Formula & Symmetry & Case & Functional & Remark & ⁹¹Zr Fermi contact term A_iso [MHz] \\
\hline
HfZrO4 & Pc & Sr on Hf's site, polar orthorhombic phase, Hf and Zr in alternate (001) planes, charge -1, spin 1/2, about C1 symmetry, nucleus: Zr with 7 O at 2.03 to 2.29 Å, 4.01 Å from the atom with the most spin & DD-PBE0 on HSE06 geometries & this charge is never the stable one; the isotropic part is numerically unsure by about 3 MHz; the isotropic part lacks core polarization & -15.8 \\
monoclinic ZrO2 & - & C–C complex (CO–CO), charge +1, spin 1/2, on the O site with 3 Zr at a mean 2.09 Å and the O site with 3 Zr at a mean 2.09 Å, about C1 symmetry, nucleus: Zr with 6 O at 2.06 to 2.22 Å and 1 C at 2.38 Å, 2.38 Å from the atom with the most spin & PBEsol on HSE06 geometries & hardly checked against measurements for such a metal; much of the isotropic part may be the PAW potential's error; the isotropic part is numerically unsure by about 3 MHz; the orbital term is left out, and may be large; the isotropic part lacks core polarization & 12.9 \\
zircon (ZrSiO4) & - & F–F complex (FO–FO), charge +1, spin 1/2, about C2 symmetry, nucleus: Zr with 6 O at 2.14 to 2.33 Å and 2 F at 2.32 Å, with the most spin & DD-PBE0 on HSE06 geometries & hardly checked against measurements for such a metal; this charge is never the stable one; much of the isotropic part may be the PAW potential's error; the isotropic part is numerically unsure by about 3 MHz; the orbital term is left out, and may be large; the isotropic part lacks core polarization & 186 \\